DFT results

[r2SCAN] orthorhombic Nb₃Mn₄B₇ (space group No. 63): B–B nearest-neighbor distance = 1.74 Å, closest Mn–B contact distance = 2.11 Å, closest Nb–B contact distance = 2.41 Å
[r2SCAN] Hf2SnP (space group P63/mmc): closest Hf–P contact distance = 2.54 Å, closest Hf–Sn contact distance = 3.00 Å